{"compound": "BaSrZr2O6", "space_group": "Amm2", "system": "+0.5% uniaxial strain along [001]", "method": "DFT-PBEsol", "d_max from Sr to its first coordination shell [Å]": 3.250, "mean transverse normal strain [%]": -0.132}
{"compound": "SrPbTiSnO₆", "space_group": "No. 25", "system": "biaxially strained by -3% in the (001) plane", "method": "DFT (LDA)", "d_max from Sr to its first coordination shell [Å]": 3.122, "strain perpendicular to the (001) plane [%]": 4.521}
{"compound": "SrBi", "space_group": "No. 63", "system": "under 1.5 GPa", "method": "DFT-PBEsol", "d_max from Sr to its first coordination shell [Å]": 3.962, "change in cell volume [%]": -4.195}
{"compound": "SrTiNi2Zn", "space_group": "Amm2", "system": "-2% biaxial strain in the (001) plane", "method": "DFT-r2SCAN", "d_max from Sr to its first coordination shell [Å]": 3.429, "strain perpendicular to the (001) plane [%]": 2.123}
{"compound": "Ba₂SrHfTi₂O₉", "space_group": "No. 65", "system": "biaxially strained by +1% in the (001) plane", "method": "DFT-r2SCAN", "d_max from Sr to its first coordination shell [Å]": 2.877, "strain perpendicular to the (001) plane [%]": -0.594}
{"compound": "Sr₃CdFe₂O₆", "space_group": "No. 12", "system": "biaxially strained by +0.8% in the (100) plane", "method": "DFT-PBE", "d_max from Sr to its first coordination shell [Å]": 2.763, "strain perpendicular to the (100) plane [%]": -0.610}
{"compound": "BaSrTi2O6", "space_group": "Amm2", "system": "at 2 GPa", "method": "DFT-PBEsol", "d_max from Sr to its first coordination shell [Å]": 2.866, "change in cell volume [%]": -1.317}
{"compound": "Sr₂SbVO₆", "space_group": "No. 6", "system": "-1% [100] uniaxial strain", "method": "DFT-PBE", "d_max from Sr to its first coordination shell [Å]": 2.856, "mean transverse normal strain [%]": 0.379}
{"compound": "Sr2Sn2As3Cl3", "space_group": "Cm", "system": "-1.5% biaxial strain in the (100) plane", "method": "rev-vdW-DF2", "d_max from Sr to its first coordination shell [Å]": 3.292, "strain perpendicular to the (100) plane [%]": 1.382}
{"compound": "Sr₂SnZrO₆", "space_group": "No. 38", "system": "under 8 GPa", "method": "DFT-PBE", "d_max from Sr to its first coordination shell [Å]": 2.914, "change in cell volume [%]": -4.758}
{"compound": "SrAg2", "space_group": "Imma", "system": "+1% biaxial strain in the (001) plane", "method": "DFT-PBE", "d_max from Sr to its first coordination shell [Å]": 4.239, "strain perpendicular to the (001) plane [%]": -0.911}
{"compound": "SrZrNi₄P₄", "space_group": "No. 12", "system": "biaxially strained by -0.5% in the (100) plane", "method": "DFT-PBEsol", "d_max from Sr to its first coordination shell [Å]": 3.055, "strain perpendicular to the (100) plane [%]": 0.423}